Compound; Symmetry; System; Method; Remark; Result
C15 TiCo2; Fd-3m; +2% biaxial strain in the (110) plane; MEAM (force field); without LO-TO splitting; ω_max(Γ) 382 cm^-1
HOSeY; P2_1/m, #11; -; r2SCAN meta-GGA; -; ΔHf -2.2 eV atom⁻¹
As2Ga4InSb3; Imm2, #44; +1% (001) biaxial strain; DFT-LDA; -; "ΔE vs. the undeformed cell 1.506 meV atom⁻¹; mean in-plane stress (negative in compression) 0.894 GPa"
SSeTe2Zn4; P-42m, #111; -; PET-MAD-S 1.6 (machine-learned potential); -; volume per atom 25 A^3/atom